Computed values

With r2SCAN meta-GGA, we obtain for a (001) slab of Pb$_2$RuBiO$_6$ in P2$_1$/c (film 8.3 angstroms in thickness) (remark: not the ground state) a theoretical band gap of 0.55 eV.
With r2SCAN meta-GGA, we obtain for Cl substituting for O (next to 1 Hf and 2 Nb) in HfNb2VO8 in Cmmm (1 in 16) a lattice constant a of 6.599 Å, a lattice constant b of 7.170 Å, a lattice constant c of 6.210 Å, a mean distance from the doped site to its 3 nearest neighbours of 2.538 Å and a change in volume per atom of 5.450 %.
Calculations on Mg$_{14}$ZrAl in Amm2 with r2SCAN meta-GGA yield a lattice constant a of 10.19 Å, a lattice constant b of 6.190 Å and a lattice constant c of 11.12 Å.
With PET-OMat-S (machine-learned potential), we obtain for CoAl in P213 a formation energy of -0.42 eV per atom. Experimentally, CoAl (Pm-3m) has a formation enthalpy of -0.572 eV/atom (298 K).
Calculations on a (100) slab of Sc$_4$GeO$_8$ in C2/m (film 15.1 angstroms in thickness) with HSEsol (remark: doubtful: it includes the strain energy of another functional's geometry) yield a surface energy of 1.22 J/m².
With vdW-DF3-opt1, we obtain for As on the Te site (next to 3 Sc) in Sc$_2$GeSb$_2$Te$_7$ in P$\bar{3}$m1 (1 of 21 replaced) a theoretical widest gap near the Fermi level of 0.393 eV and a theoretical gap between filled and empty levels of 0.000 eV.
Calculations on HfZrMnSi2 in C2/m with PET-OMat-S (machine-learned potential) yield a bulk modulus of 153 GPa.
With SOGGA, we obtain for a neutral Pt interstitial in Sr2RuPt3Ge4 in P-4m2 (30-atom cell) a density of states within about 0.4 eV of the Fermi level of 0.407 states/eV per atom.